Simulation summary

formula  system  method  remark  result
aqueous cleavage of the Si-N bond of Si(NHSiH3)3-NH2 (a cluster model of silicon nitride) by water (helped by acetic acid)  3 further explicit waters, etchant at 1 mol/L, associative path  PBE0-D3(BJ)/SMD//B3LYP-D4  this method missed its lab check; in ωB97M-V/SMD it lies below a neighboring minimum, so is no barrier from that side  relative free energy of the second transition structure (H transfer) at 25 °C, with the sum of the isolated reactants set to zero 9.2 kJ mol⁻¹; G(TS3, Si-N breaking) − ΣG(isolated reactants) at 25 °C 13.6 kJ mol⁻¹
amorphous 1:1:2 indium-gallium-zinc oxide  36 Zn atoms, defect-free, quenched sample 4  r²SCAN with semicore states  such values missed their lab check; a learned potential made the glass  all-site mean magnitude of C_Q (eQV_zz/h) for ⁶⁷Zn 23.5 MHz; magnitude of the ⁶⁷Zn quadrupole coupling constant C_Q averaged over the 25 atoms with 4 O nearest neighbors 23.1 MHz; magnitude of the ⁶⁷Zn quadrupole coupling constant C_Q averaged over the 9 atoms with 5 O nearest neighbors 18.2 MHz
In2O3 (Ia-3) with F on 2.08% of the O sites (9.5×10²⁰ cm⁻³)  periodic array of neutral dopants, at the undoped r2SCAN lattice  r²SCAN  not checked against measurements  shift of the Fermi level relative to the conduction band edge due to spin-orbit coupling (rigid-band undoped host, same electron count) -0.001 eV
the reaction TiCp(NH)Cl* → Ti(HCl)CpN* on N/Ti-terminated TiN(100)  -  harmonic transition-state theory on optB88-vdW//rev-vdW-DF2  the same calculation in rev-vdW-DF2 missed its lab check on barriers; probably too high; only an estimate, as no saddle converged  log10(k1/s⁻¹), forward step, T = 200 °C -51.5; log10(k1/s⁻¹), forward step, T = 300 °C -39.5; log10(k1/s⁻¹), forward step, T = 400 °C -31.1
dissociative electron attachment to gas-phase CF3OH yielding F⁻ and CF2OH  parent molecule: trifluoromethanol  B2GP-PLYP-D3(BJ)//ωB97X-D3(BJ)  not checked against measurements  thermodynamic threshold energy at 0 K 1.98 eV
short-circuited RuAl/KNbO3/RuAl (001) heterostructure with Ru-terminated RuAl and with KNbO3 in the tetragonal P4mm phase  17 cation planes thick, ending in KO, CsCl-type RuAl strained to fit the film, abrupt single-domain model  RPBE on r²SCAN+rVV10 geometries  the same calculation in HSE06 missed its lab check; the electrode is strained by up to 5.8%; sensitive to the k-mesh; carriers spilled into the film in r2SCAN+rVV10, so barriers and fields reflect a pinned band edge, not the interface  electron Schottky barrier height with polarization pointing away from the interface 0.05 eV; φBn at the interface where P points from the film into the electrode -0.35 eV; hole Schottky barrier height with polarization pointing away from the interface 1.59 eV; EF − EV at the interface that the polarisation points towards 1.99 eV
amorphous phase of HfSiO4  reaction Hf-O + NH3 → Hf-NH2 + H-O of one molecule with one Hf-O bond, at one 1.97 Å bond picked for a low transition state and for a low product, with the attacked Hf bonded to 6 O, and the leaving O to 2 Hf at an angle of 107° to the bond, with the molecule beside it, before it reacts  r²SCAN+rVV10  a learned potential made the glass; other bonds change too  internuclear distance r between the attacked hafnium and the leaving oxygen 1.96 angstrom; Hf–N_mol distance at the attacked Hf 3.59 angstrom; separation between the incoming molecule's N and the transferred H 1.02 angstrom; distance d(O–H) between the leaving and transferred atoms 2.80 angstrom
gaseous NH3  name: ammonia  binary-encounter-Bethe (BEB) theory on Hartree-Fock orbitals with an ωB97M-V threshold  not checked against measurements  total ionization cross section at an incident electron energy of 12 eV 0.102 Å²; total ionization cross section at an incident electron energy of 15 eV 0.378 Å²; total ionization cross section at an incident electron energy of 20 eV 0.945 Å²; total ionization cross section at an incident electron energy of 30 eV 1.93 Å²; total ionization cross section at an incident electron energy of 50 eV 2.82 Å²; total ionization cross section at an incident electron energy of 70 eV 3.06 Å²
F-terminated α-Al2O3(0001) (15.3 F/nm²)  reaction Al* + 3 F* + 2 SiCl4(g) → Al vacancy + AlFCl2(g) + 2 SiFCl3(g) at a top Al atom (originally bonded to 3 O and 3 F), 1.37 nm² cell  r²SCAN+rVV10  this method missed its lab check on which materials etch  overall reaction energy per removed atom 4.21 eV
gaseous IrCp(OH2)  name: aqua(cyclopentadienyl)iridium  B2GP-PLYP-D3(BJ)//ωB97X-D3(BJ)  not checked against measurements; a ground state's spin is unsure  IP_vert 5.84 eV; adiabatic ionization potential 5.58 eV; vertical electron affinity (VEA) 0.24 eV; adiabatic electron affinity (optimised anion fragmented but still loosely held together) 0.69 eV
AlHI2* → AlHI* + I* on Mo(110)  -  rev-vdW-DF2  this method puts whole depositions too far uphill; a bond is so stretched that an adsorbate may be little more than its pieces; an adsorbate has partly split  reaction energy E_rxn, non-interacting separate adsorbates -0.20 eV
bare Pnma-NiSi(010) (shortest cell edge along b)  O atom (bonded to C, and to Si of the surface; accepting an H bond from O) of intact adsorbed acetylacetone (enol), coverage 0.89 per nm²  r²SCAN ΔSCF on r²SCAN+rVV10 geometries  not checked against measurements; the thin slab distorts; the surface is metastable, as it has a lower form  core-level O 1s binding-energy shift (relative to O bonded to C in gaseous Hacac, after adding the adsorbate-free surface's work function) -0.10 eV; initial-state part of the O 1s shift (relative to O bonded to C in gaseous Hacac, after adding the adsorbate-free surface's work function) 2.32 eV; final-state (screening) part of the O 1s shift (relative to O bonded to C in gaseous Hacac, after adding the adsorbate-free surface's work function) -2.42 eV
(101) surface of α-cristobalite SiO2 with a single-silanol density of 4.9 nm⁻²  N atom (in C6H19AlN3; bonded to 2 C and Al; accepting an H bond from O) of reacted Al(NMe2)3 (turned into C6H19AlN3 (with H from the slab, on O)), coverage 0.61 per nm²  r²SCAN+rVV10  other products may be lower  d(N–C) 1.46 angstrom; d(N–Al) 1.86 angstrom; H···A distance as acceptor A in O–H···A 1.54 angstrom; z coordinate relative to the highest non-hydrogen atom of the slab without adsorbate 1.7 angstrom
amorphous InGaZnO4 of low density (5.53 g/cm³)  O atom (of those within 4 Å) whose 1s level changes most at an O vacancy (charge 0)  r²SCAN with a full core hole  such values missed their lab check; a learned potential made the glass; some sites may ionize in a larger cell; some sites include a lasting rearrangement of the glass  defect-induced shift of the O K-edge XANES centroid for the same atom (mean of 16 sites) 0.05 eV; O K-edge absorption centroid shift relative to the same atom without the defect, minimum over 16 sites -0.21 eV; O K-edge XAS center-of-mass shift relative to the same atom with no defect (top of the range over 16 sites) 0.31 eV; 1σ(ΔE_centroid) for O K-edge absorption over 16 sites 0.16 eV; site-averaged oxygen K-edge X-ray absorption centroid shift (3 sites bonded to 2 gallium and 1 zinc atoms, each referenced to the same atom without the defect) 0.06 eV; shift of the centroid of the O K-edge absorption (relative to the same atom without the defect, mean over the 5 sites where it's bonded to 1 In, 1 Ga and 1 Zn) -0.02 eV
the transition state in the aqueous oxidation of the Ge-H bond of Ge(GeH3)F2-H (a cluster model of germanium) by peracetic acid  3 further explicit waters, etchant at 1 mol/L, one-step oxidation; at this point: 2 Ge-O bonds form, H-O forms, Ge-H breaks, O-O breaks and 2 H transfers  ωB97M-V/SMD//B3LYP-D4  probably too high, as this functional overestimates saddles with a long O-O bond  Ge-H Wiberg bond order (bond to the leaving group) 0.59; IAO atomic charge at the Ge centre 1.16 e; IAO charge on the leaving H 0.03 e
MgO  C-on-O substitution  DD-RSH-CAM  the host's gap may be too wide  (-1/-2) double acceptor level above the valence band 6.25 eV; (-1/-2) double acceptor level below the conduction band 2.27 eV